Calculations on titanium at the zirconium position in Zr₂Hf₃Ge₃ [P6₃/mcm] (substituted fraction x = 1/8) with r²SCAN yield an a of 7.985 Å, a c of 5.534 Å, an average distance from the impurity site to the 8 nearest atoms of 2.772 Å and a volume change per atom of -1.096 %.